hydroxylated (-111) face of monoclinic-phase HfO2 bearing 2.3 terminal and 2.3 bridging OH groups per square nanometer, F atom (bonded to Ta; accepting an H bond from O; one of 3 alike) of intact adsorbed TaF5, coverage 0.76 per nm² | HSE06 ΔSCF on r2SCAN+rVV10 geometries (remark: its lab check passed, but had no case like this; partly dissociated, with a bond stretched by over 18%; a bond of the surface opens) | F 1s core-level binding energy (CLBE, from the surface's pre-adsorption vacuum level, aligned to one measured peak): 690.10 eV